Computed values

Compound; Space group; Case; Method; Remark; Result
TiNbO4; I-4m2; +6.75% shear strain between [100] and [001]; r²SCAN; -; "mean nearest-neighbor separation 1.970 Å; minimum first-shell distance around O 1.949 Å; distance from O to its farthest first-shell neighbor 2.061 Å"
CMgN2; R-3m; under uniaxial strain of -3% in the [0001] direction, other dimensions fixed; HSE06; -; "mean nearest-neighbor separation 1.453 Å; minimum first-shell distance around N 1.214 Å; distance from N to its farthest first-shell neighbor 1.214 Å"
AuCuTa6; P4/mmm; lattice fixed to that of Ta6AgAu; r²SCAN; -; "mean nearest-neighbor separation 2.837 Å; ⟨dNN⟩ (Cu site, 14-fold coordination) 3.003 Å"
CoPd5; P-62m; spins 120° spiral; PBEsol; -; mean nearest-neighbor separation 2.679 Å
Al2FeIr2MnNb2; P-4m2; +1.5% biaxial strain in (001), no Poisson relaxation; PBEsol; -; "mean nearest-neighbor separation 2.647 Å; minimum first-shell distance around Fe 2.644 Å; distance from Fe to its farthest first-shell neighbor 2.649 Å"
Cu2ZnGeS4; P-42m; on the lattice of Cu2ZnSnS4; r²SCAN; -; "mean nearest-neighbor separation 2.325 Å; ⟨dNN⟩ (Ge site, 4-fold coordination) 2.306 Å"
Ga5NP4; Imm2; lattice fixed to that of Ga5NAs4; r²SCAN; -; "mean nearest-neighbor separation 2.268 Å; ⟨dNN⟩ (P site, 4-fold coordination) 2.418 Å"
As2GaIn; P-4m2; lattice fixed to that of InGaSb2; r²SCAN; -; "mean nearest-neighbor separation 2.720 Å; ⟨dNN⟩ (As site, 4-fold coordination) 2.751 Å"
Ge3La3Ru2; C2/m; lattice fixed to that of La3Ru2Sn3; r²SCAN; -; "mean nearest-neighbor separation 2.777 Å; Ge-site bond distance averaged over the first neighbor shell 3.244 Å"
BaN4Pb2SrZn2; Amm2; lattice fixed to that of BaSrCa2Zn2N4; r²SCAN; -; "mean nearest-neighbor separation 2.081 Å; Pb-site bond distance averaged over the first neighbor shell 2.636 Å"
BaLi4Sb2; C2/m; on the lattice of BaIn4Sb2; PBEsol; -; "mean nearest-neighbor separation 2.756 Å; Li-site bond distance averaged over the first neighbor shell 3.079 Å"
Ge2Se5Sn4Te; P3m1; [1-100]–[11-20] shear strain: +3%; r²SCAN; -; "mean nearest-neighbor separation 2.797 Å; minimum first-shell distance around Te 2.822 Å; distance from Te to its farthest first-shell neighbor 3.402 Å"
Ce2ZrO6; P-3m1; -; PBEsol; doubtful; mean nearest-neighbor separation 2.241 Å
TiMnIrNi; P42/mmc; on the lattice of TiMnIrRu; r²SCAN; -; "mean nearest-neighbor separation 2.639 Å; ⟨dNN⟩ (Ni site, 8-fold coordination) 2.639 Å"
Ge3Si5Sn2; Cm; under uniaxial strain of +1.5% in the [001] direction, other dimensions fixed; r²SCAN; -; "mean nearest-neighbor separation 2.438 Å; minimum first-shell distance around Sn 2.592 Å; distance from Sn to its farthest first-shell neighbor 2.645 Å"
BaO5Ti2; C2/m; [100]–[010] shear strain: +1.12%; r²SCAN; -; "mean nearest-neighbor separation 1.976 Å; minimum first-shell distance around O 1.728 Å; distance from O to its farthest first-shell neighbor 2.163 Å"